B3LYP-D4/C-PCM run on first intermediate in the aqueous cleavage of the Ti-O bond of Ti(OH)3-OTi(OH)3 (a cluster model of TiO2) by HF with H3O⁺, 3 further explicit waters, etchant at 1 mol/L, its parts already together, a path on which the metal first binds the new group; at this point: with the bond whole and a new group other than water on the metal finished: Ti-O distance (bond to the leaving group) = 1.820 Å, Ti-F distance (new bond) = 1.824 Å, angle between the new bond and the bond to the leaving group = 102 degrees